Crystal, Space group, System, Method, Remark, Formation energy [eV]
MgTi2Pd4Zn, R-3m, "neutral Mg vacancy, 32-atom cell, from the pure elements", DFT (PBEsol), -, 2.12
Mg6GaSn, "P4/mmm, #123", "neutral Ga antisite on the Mg site (next to 8 Mg and 4 Sn), 32-atom host supercell, chemical potentials taken from the elemental phases", DFT (PBEsol), -, 0.12
ZrTi3Fe4, P4/mmm, "neutral Zr-on-Ti antisite (site 2 of 3), 32-atom cell, from the pure elements", r2SCAN meta-GGA, -, 0.66
ZrFeCo4, "F-43m, #216", "neutral Fe vacancy, 24-atom host supercell, chemical potentials taken from the elemental phases", r²SCAN+rVV10, -, 2.15
Ti6Bi2N, "P-3m1, #164", "neutral O in an interstitial position, 27-atom host supercell, chemical potentials taken from the elemental phases", MS-B86bl, doubtful: it includes the strain energy of another functional's geometry, -3.52
La8Ru3Pt2, "P-1, #2", "neutral Pt antisite on the La site (site 2 of 4), 26-atom host supercell, chemical potentials taken from the elemental phases", r²SCAN+SOC, doubtful: it includes the strain energy of another functional's geometry, 0.65
SrMgIrGe2, "I-4m2, #119", "neutral Ir vacancy, 25-atom host supercell, chemical potentials taken from the elemental phases", HSE06 hybrid DFT, doubtful: it includes the strain energy of another functional's geometry, 0.98
V3CoNi2Si3, P3m1, "neutral Si vacancy (site 2 of 3), 36-atom cell, from the pure elements", DFT (PBEsol), -, 3.01